First-principles data

Ir₂BaSi₂ (space group P2₁/c), crystal structure from r²SCAN, cell edges b, c, a in order of increasing length
functional: LAK + Boltzmann transport with a constant relaxation time
remark: the same calculation in r2SCAN missed its lab check on Hall coefficients for a constant mean free path; so anisotropic that a polycrystal's value can lie far from the mean
ordinary R_H at 295 K (low-field limit, directional average, negative if electron-like): 2.23 ×10⁻¹⁰ m³/C

PtBaSi₃ (space group I4mm), r²SCAN geometry
functional: HSE06 + Boltzmann transport with a constant relaxation time
remark: the same calculation in r2SCAN missed its lab check on Hall coefficients for a constant mean free path
weak-field ordinary Hall coefficient at 295 K with the magnetic field along the a axis: 2.31 ×10⁻¹⁰ m³/C
ordinary Hall coefficient R_0 in the low-field limit (T = 295 K, H ∥ c, negative for electrons): 4.82 ×10⁻¹⁰ m³/C
ordinary R_H at 295 K (low-field limit, directional average, negative if electron-like): 3.15 ×10⁻¹⁰ m³/C

Tl₂Ba (space group P6₃/mmc), r²SCAN geometry
functional: r²SCAN + spin-orbit coupling + Boltzmann transport with a constant mean free path
remark: the same calculation in r2SCAN missed its lab check; the mean Hall coefficient's sign depends on the scattering that is assumed
weak-field ordinary Hall coefficient at 295 K with the magnetic field along the a axis: -56.2 ×10⁻¹⁰ m³/C
ordinary Hall coefficient R_0 in the low-field limit (T = 295 K, H ∥ c, negative for electrons): -82.3 ×10⁻¹⁰ m³/C
ordinary R_H at 295 K (low-field limit, directional average, negative if electron-like): -64.9 ×10⁻¹⁰ m³/C

1T-Ta₂CS₂, r²SCAN geometry
functional: HSE06 + Boltzmann transport with a constant mean free path
remark: the same calculation in r2SCAN missed its lab check; without dispersion, so weakly bound layers or chains may lie too far apart; the mean Hall coefficient's sign depends on the scattering that is assumed; so anisotropic that a polycrystal's value can lie far from the mean; numerically unsure, as it hardly conducts in one direction
weak-field ordinary Hall coefficient at 295 K with the magnetic field along the a axis: -4.07 ×10⁻¹⁰ m³/C
ordinary Hall coefficient R_0 in the low-field limit (T = 295 K, H ∥ c, negative for electrons): -2.29 ×10⁻¹⁰ m³/C
ordinary R_H at 295 K (low-field limit, directional average, negative if electron-like): -3.48 ×10⁻¹⁰ m³/C